Calculated properties

- bare (100) face of TiN, RuO4 adsorbed on a full inhibitor layer of butyltrihydroxysilane (bound by Si(nBu)(OH)3 → SiC4H11O3* + ½ H2; 5.6 per nm²), 1.78 nm² cell: r2SCAN+rVV10 shortest O–H distance between the molecule and an inhibitor (O in the molecule, H in the inhibitor) 2.30 Å, elevation of the precursor's Ru above the highest non-hydrogen atom of the undisturbed layer 2.3 Å, net Bader charge on the adsorbed molecule -0.40 e
- clean (0001) surface of ruthenium, tricarbonyl(trimethylenemethane)ruthenium adsorbed on a full inhibitor layer of 1-octanethiol (bound by OctSH → C8H17S* + ½ H2; 5.7 per nm²), 1.57 nm² cell: r2SCAN+rVV10 shortest O–H distance between the molecule and an inhibitor (O in the molecule, H in the inhibitor) 2.63 Å, elevation of the precursor's Ru above the highest non-hydrogen atom of the undisturbed layer 3.8 Å, net Bader charge on the adsorbed molecule -0.02 e
- wz-CoO(0001) with 5.7 bridging OH nm⁻², as a model of the native oxide on cobalt, tricarbonyl(trimethylenemethane)ruthenium adsorbed on a full inhibitor layer of ethanol (bound by EtOH + OH* → C2H5O* + H2O; 5.7 per nm²), less one molecule per cell,, 1.40 nm² cell: r2SCAN+rVV10 shortest O–H distance between the molecule and an inhibitor (O in the molecule, H in the inhibitor) 2.61 Å, elevation of the precursor's Ru above the highest non-hydrogen atom of the undisturbed layer 3.0 Å, net Bader charge on the adsorbed molecule -0.02 e
- clean (111) surface of copper, tricarbonyl(1,3-cyclohexadiene)ruthenium adsorbed on a full inhibitor layer of pyridine (bound by pyridine → C5H4N* + ½ H2; 4.7 per nm²), less one molecule per cell,, 1.48 nm² cell: r2SCAN+rVV10 shortest O–H distance between the molecule and an inhibitor (O in the molecule, H in the inhibitor) 2.42 Å, elevation of the precursor's Ru above the highest non-hydrogen atom of the undisturbed layer 2.0 Å, net Bader charge on the adsorbed molecule -0.03 e
- clean (110) surface of molybdenum, Mo(CO)6 adsorbed on a full inhibitor layer of butyltrihydroxysilane (bound by Si(nBu)(OH)3 → SiC4H11O3* + ½ H2; 5.2 per nm²), 1.54 nm² cell: r2SCAN+rVV10 (remark: the reference layer relaxed to a lower form) shortest O–H distance between the molecule and an inhibitor (O in the molecule, H in the inhibitor) 2.47 Å, elevation of the precursor's Mo above the highest non-hydrogen atom of the undisturbed layer 2.9 Å, net Bader charge on the adsorbed molecule -0.06 e